With r²SCAN, we obtain for Sc$_2$RuAl (P4/mmm) an average interband ε₂ between 800 and 2500 nm of 18.

Calculations on YZrSb$_2$ (R$\bar{3}$m) with r²SCAN+rVV10 yield an Y 4d PDOS per atom integrated over occupied states of 2.1, a Zr 4d PDOS per atom integrated over occupied states of 3.0, a normalized first moment of the occupied Zr 4d projected density of states about E$_F$ of -2.75 eV, a Sb 5s PDOS per atom integrated over occupied states of 1.5, a normalized first moment of the occupied Sb 5s projected density of states about E$_F$ of -9.96 eV and a Sb 5p PDOS per atom integrated over occupied states of 3.8.

With r²SCAN, we obtain for TiFeCoGa (F$\bar{4}$3m) a K/G of 1.56, a longitudinal wave speed c$_L$ of 7.01 km s⁻¹, a transverse sound velocity of 4.12 km s⁻¹, an average sound velocity of 4.57 km s⁻¹, a Debye temperature of 595 K and a glass limit of κ$_{lat}$ of 1.6 W m⁻¹ K⁻¹.

With r²SCAN+rVV10, we obtain for GeSe (germanium monoselenide) (R$\bar{3}$m) an interband absorption onset energy of 0.62 eV, a solar absorptivity of the opaque material of 58 %, a VLT (10 nm film) of 29 %, a width of the energy range where the principal components of Re ε differ in sign of 0.00 eV and an average interband ε₂ between 800 and 2500 nm of 5.1.

Calculations on BaHfS$_3$ (barium hafnium sulfide) (P4/mbm) with r²SCAN yield a conduction-band effective mass of 0.31 mₑ.

Calculations on CuAu5 (C2/m) with r²SCAN yield an ε″ (interband, 0.5 eV) of 39, an ε″ (interband, 0.75 eV) of 9.4, an ε″ (interband, 1 eV) of 3.9, an ε″ (interband, 1.25 eV) of 2.0, an ε″ (interband, 1.5 eV) of 1.2 and an ε″ (interband, 2 eV) of 4.2.

Calculations on NaBaLaBr$_6$ (P$\bar{3}$1c) with r²SCAN+rVV10 yield a mean Bader effective charge Q$_B$ of Na of 0.87 e, a mean Bader effective charge Q$_B$ of Ba of 1.60 e, a mean Bader effective charge Q$_B$ of La of 2.03 e and a mean Bader effective charge Q$_B$ of Br of -0.75 e.

Calculations on Ca3RuGa3Ge2 (P-62m) with r²SCAN yield a bulk modulus B$_0$ of 71 GPa.